Within HSE06 + spin-orbit coupling, hole-type charge carriers in CuInSSe (No. 24) is found to have a peak τ-scaled power factor σS²/τ at room temperature under the constraint abs(S) ≥ 100 μV K⁻¹ of 14 ×10¹⁰ W/(m K² s).